Computed values

With r²SCAN+rVV10, we obtain for ordered CuIn0.5Ga0.5O2 (P-3m1) a B_0 of 157 GPa. With r²SCAN+U, we obtain for Mg3 Ni1 O4 (Pm-3m) (temperature: 300, grain: 20) (remark: without scattering by spins) a largest principal value of the r2SCAN+U BTE lattice thermal conductivity tensor at 300 K of 38.87 W/m·K, a r2SCAN+U BTE mean phonon thermal conductivity at 300 K neglecting phonon-isotope scattering of 40.99 W/m·K, a κ_ph,a (300 K, r2SCAN+U BTE) of 38.87 W/m·K, a lattice contribution to the thermal conductivity along b at 300 K (Peierls–Boltzmann equation, r2SCAN with a Hubbard U correction) of 38.87 W/m·K and a c-axis lattice thermal conductivity at 300 K from the Boltzmann transport equation with r2SCAN+U of 38.87 W/m·K. Calculations on AgIn2AsS2 (Cmc21) with DFT-r2SCAN yield a theoretical band gap of 0.45 eV. Calculations on cubic yttria with DFT-HSE06 yield a theoretical band gap of 5.69 eV. Experimentally, it has a band gap of 5.6 eV (approximate).